Computed values

Crystal; Space group; Functional; Shear modulus [GPa]; Young modulus [GPa]
cubic PtCuAu6; Fm-3m; r2SCAN; 29; 81
spinel ZnRh2O4; -; r2SCAN; 63; 172
orthorhombic CsSrMnCrN4; Pbcm; PBEsol; 20; 53
rhombohedral LiTlBa2Mg4Cr2O8(PO4)4; R3; r²SCAN+rVV10; 44; 108
monoclinic Ca2PbBiMn5AlO16; Pm; r²SCAN+U+rVV10; 54; 139
rhombohedral Pd7Te2; R-3; LDA; 31; 87
K2Cu2Pt3S8; C2/m; r2SCAN; 24; 63
tetragonal InGa3Te4; I422; PBEsol; 20; 49